Computed values

| Formula | Space group | System | Theory | Remark | Isotropic component of the ¹⁷⁷Hf hyperfine tensor [MHz] | ¹⁷⁷Hf anisotropic hyperfine parameter b (A∥ = a + 2b) [MHz] |
|---|---|---|---|---|---|---|
| theta-alumina | - | interstitial H adjacent to a substitutional Hf impurity at the Al site, charge -1, spin 1/2, on the Al site with 6 O at a mean 1.93 Å, about Cs symmetry, nucleus: Hf with 1 H at 1.96 Å and 6 O at 2.03 to 2.30 Å, part of the defect and with the most spin | PBEsol on HSE06 geometries | hardly checked against measurements for such a metal; the orbital term is left out, and may be large; the isotropic part lacks core polarization | 106 | -11.6 |
| HZO | Pc | substitutional W impurity at the Hf site adjacent to a substitutional Al impurity at the Hf site, polar orthorhombic phase, Hf and Zr in alternate (001) planes, charge 0, spin 1/2, about C1 symmetry, nucleus: Hf with 7 O at 2.03 to 2.26 Å, 3.79 Å from the atom with the most spin | DFT-HSE06 | hardly checked against measurements for such a metal; the isotropic part lacks core polarization | 3.21 | 0.34 |
| polar orthorhombic hafnium oxide | Pca2_1 | substitutional Ta impurity at the Hf site adjacent to a substitutional Al impurity at the Hf site, charge -1, spin 1/2, about C1 symmetry, nucleus: Hf with 7 O at 2.08 to 2.26 Å, 3.36 Å from the atom with the most spin | PBEsol on HSE06 geometries | hardly checked against measurements for such a metal; the electron may be partly the host's own; the isotropic part lacks core polarization | 15.3 | -0.59 |
| m-zirconia | - | substitutional Nb impurity at the Zr site adjacent to a substitutional Hf impurity at the Zr site, charge -1, spin 1, about C1 symmetry, nucleus: Hf with 7 O at 2.06 to 2.25 Å, part of the defect, 4.06 Å from the atom with the most spin | PBEsol on HSE06 geometries | hardly checked against measurements for such a metal; the isotropic part lacks core polarization | 2.90 | 0.34 |
| hafnon (hafnium silicate) | - | missing Si atom adjacent to a substitutional Ti impurity at the Hf site, charge -1, spin 1/2, about C2v symmetry, nucleus: Hf with 8 O at 2.12 to 2.18 Å, 2.14 Å from the atom with the most spin | r²SCAN on HSE06 geometries | the isotropic part lacks core polarization | -9.61 | 0.47 |
| cubic yttrium oxide | Ia-3 | substitutional Hf impurity at the Y site adjacent to a substitutional F impurity at the O site, charge -1, spin 1/2, on the Y site with 6 O at a mean 2.28 Å, about C1 symmetry, nucleus: Hf with 5 O at 2.05 to 2.43 Å, part of the defect, 3.96 Å from the atom with the most spin | PBEsol on HSE06 geometries | hardly checked against measurements for such a metal; the isotropic part lacks core polarization | -0.23 | 0.34 |